LDA predicts that ordered Hf0.5Zr0.5Ge [No. 166] has a density of states within about 0.4 eV of the Fermi level of 0.281 states/eV per atom.
r²SCAN gives a neutral Ca-on-Ag antisite in CaAgZn4 [F-43m] (24-atom cell) a density of states within about 0.4 eV of the Fermi level of 0.346 states/eV per atom.
rMS-RPBEl gives a neutral Ir vacancy (site 1 of 4) in ScHf2Ir9 [No. 123] (24-atom cell) a density of states within about 0.4 eV of the Fermi level of 0.850 states/eV per atom.
HSE06 predicts that Mn2Ga [No. 69] has a density of states within about 0.4 eV of the Fermi level of 0.276 states/eV per atom, a spin polarisation near the Fermi level of 5.33 % and a largest spin moment on one atom of 4.137 μB.